At the r²SCAN level, ullmannite-type IrSbSe (P2<sub>1</sub>3, cubic) shows an electrons per atom (filled shells, Ir 5d) of 8.0, a band centre from the valence band top (filled shells, Ir 5d) of -2.33 eV, an electrons per atom (filled shells, Sb 5s) of 1.6, a band centre from the valence band top (filled shells, Sb 5s) of -9.12 eV, an electrons per atom (filled shells, Sb 5p) of 3.0 and a band centre from the valence band top (filled shells, Sb 5p) of -3.24 eV.

According to r²SCAN, monoclinic Ag<sub>7</sub>Au<sub>2</sub>Al<sub>2</sub> (C2/m, monoclinic) has a colour CIELAB (L*) of 85, a colour CIELAB (a*) of 2, a colour CIELAB (b*) of 0.00 and a colour CIELAB (C*) of 2.

According to r²SCAN, orthorhombic CaNiPuS<sub>3</sub> (Cmcm, orthorhombic) has a mean Bader basin volume (Ca) of 13.7 Å³, a mean Bader basin volume (Ni) of 12.9 Å³, a mean Bader basin volume (Pu) of 18.9 Å³ and a mean Bader basin volume (S) of 25.6 Å³.

At the r²SCAN+U level, monoclinic NiSeO<sub>2</sub> (Pm, monoclinic) shows an elastic constant (C11) of 140 GPa, an elastic constant (C12) of 64.3 GPa, an elastic constant (C13) of 26.4 GPa, an elastic constant (C22) of 130 GPa, an elastic constant (C23) of 15.0 GPa and an elastic constant (C33) of 74.0 GPa.

At the r²SCAN level, rhombohedral Sc<sub>4</sub>In<sub>3</sub> (R-3, rhombohedral) shows a mean Bader basin volume (Sc) of 14.0 Å³ and a mean Bader basin volume (In) of 34.3 Å³.

According to r²SCAN, monoclinic Zr<sub>3</sub>Ti<sub>2</sub>Al<sub>4</sub> (C2/m, monoclinic) has a mean spins with what they induce (Ti) of 0.97 μB.

At the r²SCAN level, monoclinic CuPtF<sub>6</sub> (Cc, monoclinic) shows a site moments (Cu) of 0.77 μB.

At the r²SCAN+U level, Ag2FeF6 (P42/mnm) shows a formation energy of -1.87 eV/atom.